Simulation summary

According to r2SCAN+rVV10, Zr in place of Zn at the 180° domain wall on (21-30) in wurtzite ZnO (an IDB* with a kink every 2½ cells, whose step moves those kinks, charge +2, one defect per 89 Å² of wall) has a shortest bond of Zr (at its best place at the wall) of 1.98 Å, a Bader charge of Zr (at its best place at the wall) of 2.58 e, a shortest bond of Zr (in its preferred domain) of 1.98 Å and a Bader charge of Zr (in its preferred domain) of 2.53 e.